When ZrO2 in the monoclinic P21/c phase with Al on 12.5% of the cation sites, charge-compensating O vacancies on 3.12% of the O sites and the dopants clustered together on neighbouring sites (unstrained Zr28Al4O62 supercell) is calculated with r2SCAN+rVV10, the mean Bader charge of Al is 2.59 e, the mean Bader charge of Zr is 2.67 e and the mean Bader charge of O is -1.38 e.
We ran transition-state theory with Eckart tunneling on CCSD(T)//ωB97X-D3(BJ) on the reaction of BBrI2 with HI to form BI3 and HBr in the gas phase (remark: the same calculation in ωB97M-V missed its lab check on rates; its basis overbinds saddles with such heavy atoms, so the barrier is probably too low) and found that its log10 of the rate constant in cm³ molecule⁻¹ s⁻¹ (100 °C, high-pressure limit) is -25.6, its log10 of the rate constant in cm³ molecule⁻¹ s⁻¹ (200 °C, high-pressure limit) is -23.1, its log10 of the rate constant in cm³ molecule⁻¹ s⁻¹ (300 °C, high-pressure limit) is -21.4 and its log10 of the rate constant in cm³ molecule⁻¹ s⁻¹ (400 °C, high-pressure limit) is -20.2.
We ran r2SCAN on r2SCAN+rVV10 geometries on a surface Zn atom (bonded to 3 S, and to N of the adsorbate; 0.2 Å below the adsorbate-free surface's top heavy atom) beside intact adsorbed aniline on bare zinc-blende ZnS(110) (θ = 0.82 nm⁻²) and found that its Bader charge of Zn (ground state) is 0.97 e and its Bader charge of Zn (with the core hole, counting its charge) is 1.47 e.
When the 14 Ga atoms in amorphous 3:1:1 indium-gallium-zinc oxide (no defects, quench #6) is calculated with r2SCAN meta-GGA (remark: such values missed their lab check; a learned potential made the glass), the mean size of the quadrupole coupling C_Q of ⁷¹Ga (over all) is 15.9 MHz, the mean size of the quadrupole coupling C_Q of ⁷¹Ga (over the 10 bonded to 4 O) is 16.1 MHz and the mean size of the quadrupole coupling C_Q of ⁷¹Ga (over the 4 bonded to 5 O) is 15.3 MHz.
We ran r2SCAN meta-GGA on Pt_Si near the interface of HfO2/SiO2 on Si-strained Si0.75Ge0.25(001) (3.1 Å inside Si0.75Ge0.25 from interface 1, the top Si0.75Ge0.25 (001) surface capped by SiO2) (remark: one site in one model; shallow levels aren't counted) and found that its stable charge with the Fermi level at the VBM of Si0.75Ge0.25 is 0.00 e and its stable charge with the Fermi level at the CBM of Si0.75Ge0.25 is -1 e.
We ran rev-vdW-DF2 on the reaction CF2C(O)CC(CF2)O* → CF2C(O)CC(CF)O* + F* on Al/Cu-terminated η2-CuAl(001) (axes b < c < a) (remark: the saddle has no imaginary mode on a rigid slab) and found that its C-F distance in the transition state (breaking bond) is 1.53 Å, its net Bader charge on the adsorbate in the transition state is -3.07 e and its zero-point correction to the forward barrier is -0.01 eV.
When a bilayer of boron phosphide on WSSe (Se-W-S from the bottom) sliding from AbA Ba to AbA Cb stacking (atomic planes listed from the bottom, A/B/C for anions, layers strained to share one in-plane unit cell) is calculated with optB86b-vdW (remark: not checked against measurements), the lattice constant is 3.221 Å, the change in the electrostatic potential step (vacuum above minus below) is 156.6 mV and the switchable 2D polarization (half the magnitude of the change in the vertical dipole per area) is 0.693 pC/m.
We ran DFT (PBEsol) on diffusion of the interstitial N along the coincidence interface of Si-terminated NiSi2(111) with N-terminated TiN(111) (commensurate 7:12 interface supercell, rotated 10.9°, TiN strained -2.8%/-2.8%) (remark: the same calculation in r2SCAN missed its lab check; an idealized interface) and found that its migration barrier (along [-101]) is 1.68 eV, its migration barrier (along [1-21]) is 1.68 eV, its migration barrier in the easiest direction minus the bulk's is 1.33 eV and its migration barrier in the easiest direction minus the bulk's, plus the segregation energy is -0.59 eV.